At the r²SCAN level, Cu_i in HfNbO4 (space group I4_1md, No. 109) shows a change in cell volume induced by one extra copper atom of 8.2 Å3 and a total magnetic moment of the cell with one extra Cu atom relative to the pristine cell of 0.55 μB.
At the r²SCAN level, Cu_i in zinc silicate-IV shows a change in cell volume induced by one extra copper atom of 16.4 Å3 and a total magnetic moment of the cell with one extra Cu atom relative to the pristine cell of 0.00 μB.
At the r²SCAN level, Cu_i in cubic zinc nitride shows a change in cell volume induced by one extra copper atom of 15.2 Å3 and a total magnetic moment of the cell with one extra Cu atom relative to the pristine cell of 0.00 μB.
At the r²SCAN level, Cu_i in alpha-niobium dioxide shows a change in cell volume induced by one extra copper atom of 8.8 Å3 and a total magnetic moment of the cell with one extra Cu atom relative to the pristine cell of 0.00 μB.
According to r²SCAN, interstitial Cu in columbite-type MgV2O6 (space group Pbcn) has a change in cell volume induced by one extra copper atom of 36.1 Å3 and a total magnetic moment of the cell with one extra Cu atom relative to the pristine cell of 1 μB.
At the r²SCAN level, Cu_i in Nb4O5 (space group P4_2/nmc, No. 137) shows a change in cell volume induced by one extra copper atom of 7.7 Å3 and a total magnetic moment of the cell with one extra Cu atom relative to the pristine cell of 0.00 μB.
According to BEEF-vdW, Cu_i in lead zirconate (space group Pbam, No. 55) has a change in cell volume induced by one extra copper atom of 14.9 Å3 and a total magnetic moment of the cell with one extra Cu atom relative to the pristine cell of 0.00 μB.
According to r²SCAN, Cu_i in B2 MnNi has a change in cell volume induced by one extra copper atom of 19.9 Å3 and a total magnetic moment of the cell with one extra Cu atom relative to the pristine cell of -3.32 μB.
At the r²SCAN level, Cu_i in Pt13B2 (space group P-1, No. 2) shows a change in cell volume induced by one extra copper atom of -0.6 Å3 and a total magnetic moment of the cell with one extra Cu atom relative to the pristine cell of 0.00 μB.
According to r²SCAN, Cu_i in Ni2Pd (space group I4/mmm, No. 139) (remark: with one Ni atom pushed out of its site) has a change in cell volume induced by one extra copper atom of 19.3 Å3.
According to r²SCAN, Cu_i in Th3P4-type zirconium(IV) nitride has a change in cell volume induced by one extra copper atom of 26.0 Å3 and a total magnetic moment of the cell with one extra Cu atom relative to the pristine cell of 0.00 μB.
At the r²SCAN level, Cu_i in silver tantalate (space group R-3c, No. 167) shows a change in cell volume induced by one extra copper atom of 12.2 Å3 and a total magnetic moment of the cell with one extra Cu atom relative to the pristine cell of 0.00 μB.
At the r²SCAN level, interstitial Cu in Y2(CN2)3 (space group C2/m) shows a change in cell volume induced by one extra copper atom of 5.9 Å3 and a total magnetic moment of the cell with one extra Cu atom relative to the pristine cell of 0.00 μB.
According to r²SCAN, Cu_i in Pd15InBi4 (space group P4/mmm, No. 123) has a change in cell volume induced by one extra copper atom of 26.3 Å3 and a total magnetic moment of the cell with one extra Cu atom relative to the pristine cell of 0.00 μB.
According to r²SCAN, Cu_i in hexagonal gadolinium indate has a change in cell volume induced by one extra copper atom of 11.3 Å3 and a total magnetic moment of the cell with one extra Cu atom relative to the pristine cell of 0.00 μB.
At the r2SCAN+rVV10 level, Cu_i in MgCdTe2 (space group P-4m2, No. 115) shows a change in cell volume induced by one extra copper atom of 12.7 Å3 and a total magnetic moment of the cell with one extra Cu atom relative to the pristine cell of 0.00 μB.
According to r²SCAN, Cu_i in inverse spinel zinc orthostannate (space group Imma, No. 74) has a change in cell volume induced by one extra copper atom of 16.8 Å3 and a total magnetic moment of the cell with one extra Cu atom relative to the pristine cell of 0.00 μB.
According to r²SCAN, Cu_i in Cr5N6 (space group P6_3/mcm, No. 193) has a change in cell volume induced by one extra copper atom of 8.8 Å3 and a total magnetic moment of the cell with one extra Cu atom relative to the pristine cell of 1 μB.